According to PBEsol, the magnesium cyanamide (112̄0) surface (No. 166) (8.2 Å film) has a surface energy per unit area of 0.74 J/m². According to PBEsol, the (1 0 0) surface of ScIn₃GaN₅ (scandium indium gallium nitride) (No. 44) (3.4 Å film) (remark: doubtful: the cells may differ in a second way, such as a distortion that only some of them made, so their differences needn't come from the stated change) has a surface energy per unit area of 1.07 J/m². According to HSE06, the (112̄0) surface of CaZrP₂ (calcium zirconium phosphide) (No. 160) (5.7 Å film) (remark: doubtful: it includes the strain energy of another functional's geometry) has a surface energy per unit area of 1.31 J/m². At the HSE06 level, the (100) surface of MgCoZn12 (C2/m) (10.4 Å film) (remark: doubtful: it includes the strain energy of another functional's geometry) shows a surface energy per unit area of 1.13 J/m². At the r2SCAN level, the (0 0 1) surface of SrAgTaS₄ (strontium silver tantalum sulfide) (No. 11) (7.7 Å film) shows a surface energy per unit area of 0.39 J/m². At the PBEsol level, the intermetallic La₅Ga₄Al (1 0 1) surface (No. 123) (10.9 Å film) shows a surface energy per unit area of 1.18 J/m². According to LDA, the Zr₂NbCN₂ (1 1 0) surface (No. 139) (9.0 Å film) (remark: doubtful: it includes the strain energy of another functional's geometry) has a surface energy per unit area of 1.97 J/m². At the MS0 level, the GaAl₄P₂As₃ (1 0 0) surface (No. 44) (7.9 Å film) (remark: doubtful: it includes the strain energy of another functional's geometry) shows a surface energy per unit area of 0.90 J/m². According to PET-OMat-S (machine-learned potential), the intermetallic NiCu₅ (101̄0) surface (No. 164) (6.5 Å film) has a surface energy per unit area of 1.76 J/m². According to r²SCAN+D3(BJ), the intermetallic Sc₂In₃ (1 0 0) surface (No. 83) (10.6 Å film) has a surface energy per unit area of 1.30 J/m². At the r²SCAN+D3(BJ)-ATM level, the (101̄0) surface of Sc₃Zn₄Si₂ (scandium zinc silicide) (No. 189) (11.1 Å film) shows a surface energy per unit area of 1.81 J/m². At the r2SCAN level, the intermetallic CoNiCu₄ (112̄0) surface (No. 156) (7.5 Å film) (remark: doubtful: it includes the strain energy of another functional's geometry) shows a surface energy per unit area of 2.01 J/m². At the r2SCAN level, the (110) surface of TaN (I41md) (5.1 Å film) shows a surface energy per unit area of 3.18 J/m². According to r²SCAN+rVV10, the intermetallic Fe₂Co₃Ni₂ (112̄0) surface (No. 160) (6.2 Å film) (remark: doubtful: it includes the strain energy of another functional's geometry) has a surface energy per unit area of 2.76 J/m². At the vdW-DF-cx level, the (001) surface of Ti5Co6Cu (Immm) (18.1 Å film) (remark: doubtful: it includes the strain energy of another functional's geometry) shows a surface energy per unit area of 2.67 J/m². According to r2SCAN, the (0 0 1) surface of LaYGe₃ (lanthanum yttrium germanide) (No. 63) (6.0 Å film) has a surface energy per unit area of 0.96 J/m².